[TASK] tetragonal Cs2NbSBr5 (I4mm, no. 107), neutral bromine vacancy (VBr) (site 1 of 2), calculated in a cell of 36 atoms: total spin magnetic moment of the cell = 0.978 μ_B, maximum local spin moment = 0.740 μ_B
[r2SCAN meta-GGA] CdCr2S4 thiospinel, phosphorus dopant on a sulfur site (PS), with 12.5% phosphorus: total spin magnetic moment of the cell = 11.02 μ_B, maximum local spin moment = 3.055 μ_B
[BLYP] rhombohedral La4Zr3O12 (R-3, no. 148), neutral zirconium vacancy (VZr) (site 1 of 2), calculated in a cell of 38 atoms: total spin magnetic moment of the cell = 4 μ_B, maximum local spin moment = 0.582 μ_B
[DFT (PBEsol)] tetragonal FeGa5 (I4/mcm, no. 140), zinc dopant on a gallium site (ZnGa) (2-fold site), sublattice concentration 1/20 (remark: doubtful): total spin magnetic moment of the cell = 2.925 μ_B
[vdW-DF2] monoclinic SbSeI (P2_1/c, no. 14), tellurium dopant on an iodine site (TeI), sublattice concentration 1/12 (remark: doubtful): total spin magnetic moment of the cell = 0.451 μ_B, maximum local spin moment = 0.253 μ_B
[N12] tetragonal ordered Sr0.75Ca0.25F2 (I4/mmm, no. 139), bismuth dopant on a calcium site (BiCa), sublattice concentration 1/4: total spin magnetic moment of the cell = 1.001 μ_B, maximum local spin moment = 0.439 μ_B
[r2SCAN meta-GGA] rhombohedral NaLiSn2Br6 (R3, no. 146), antimony dopant on a tin site (SbSn) (site 1 of 2), sublattice concentration 1/6: total spin magnetic moment of the cell = 1 μ_B, maximum local spin moment = 0.428 μ_B
[LAK] tetragonal BeZnS2 (I-42d, no. 122), gallium dopant on a zinc site (GaZn), sublattice concentration 1/8 (remark: doubtful): total spin magnetic moment of the cell = 0.111 μ_B, maximum local spin moment = 0.041 μ_B